First-principles data

PBEsol run on MnFe2Ni9 [P4/mmm], Au substituting for Ni (site 2 of 4), 11.1% Au finished: lattice parameter a = 3.599 Å, cell parameter along the c axis = 10.48 Å, mean dopant-site bond length (CN = 12) = 2.595 Å, change in cell volume per atom = 5.828 %
PBEsol run on NaLi3I4 [Pm-3m] finished: G_Hill = 12.80 GPa, Hill Young's modulus EH = 31.89 GPa, maximum zone-centre vibrational frequency of the computational cell = 182.4 cm⁻¹, enthalpy of mixing ΔH_mix from the Fm-3m end members NaI and LiI = 21.58 meV atom⁻¹, ν (Hill average) = 0.245, vL (polycrystal) = 3.033 km s⁻¹
PET-OMat-S (machine-learned potential) run on In2AlSb3 [#156], substitutional Cd on the Al site, 1/4 substitution finished: substitutional energy = 0.31 eV
PBE+D3(BJ) run on Sr2CuO2I2, substitutional La on the Sr site in a sheet, with 25% lanthanum finished: work function = 4.37 eV
LAK run on bismuth arsenate (BiAsO4) [#88] (remark: doubtful: it includes the strain energy of another functional's geometry) finished: formation enthalpy = -1.54 eV atom⁻¹ [measured: BiAsO4 (phase not stated): formation enthalpy = -795.21 kJ/mol (298.15 K)]
PBE run on Ti3MoAl8 [#44], neutral interstitial O, 24-site supercell finished: near-Fermi-level density of states (DOS, window half-width ≈ 0.4 eV) = 0.568 states/eV per atom
PBEsol+D3 run on potassium bismuthate (KBiO3) [#148] finished: formation enthalpy = -1.24 eV atom⁻¹
LDA run on NbTeSe, two-dimensional (2D) nanosheet finished: lattice parameter a = 3.479 Å, ⟨dNN⟩ = 2.631 Å, distance between the outermost atomic planes = 3.490 Å, mean Te–neighbor distance (3 nearest neighbors) = 2.761 Å